Calculated properties

Task: estimate the GGA-PBE result for hexagonal AgAl (11$\bar{2}$0) (P$\bar{6}$m2) (4.4 Å thick) (remark: doubtful).
Answer: electronic DOS in a window of about ±0.2 eV centered on the Fermi energy 0.523 states/eV per atom

Q: What does rVV10 give for an isolated sheet of hexagonal BAs (P6$_{3}$/mmc) (1L nanosheet)?
A: The cleaving energy is 0.33 J/m².